- gas-phase silylation Cu(acac)2 + Si2H6 → Cu(SiH3)(acac) + SiH3OC(CH3)(CHC(CH3)(O)), acac: acetylacetonate: r2SCAN-D4//ωB97X-D3(BJ) (remark: not checked against measurements) enthalpy barrier at 298 K with respect to the free reactants on the doublet potential energy surface 107.2 kJ/mol
- hafnium(IV) silicate (HfSiO₄) in I4₁/amd, interstitial H, charge +1, atom: O with 1 H at 1.00 Å, 1 Si at 1.71 Å and 2 Hf at 2.29 to 2.48 Å, 1.0 Å from the defect: HSE06 ΔSCF on r2SCAN geometries (remark: such values missed their lab check) ΔBE(O 1s) vs. defect-free bulk 2.83 eV